a two-atom system of uncharged K and Ti in free space (lowest electronic state found, head-on collision, by centre-of-mass energy) was studied in scalar-relativistic ωB97M-V (remark: not checked against measurements), where its turning-point distance for a collision energy of 1 eV equals 2.223 Å, its turning-point distance for a collision energy of 3 eV equals 1.900 Å, its turning-point distance for a collision energy of 10 eV equals 1.572 Å, its turning-point distance for a collision energy of 30 eV equals 1.276 Å, its turning-point distance for a collision energy of 100 eV equals 0.954 Å and its turning-point distance for a collision energy of 300 eV equals 0.716 Å.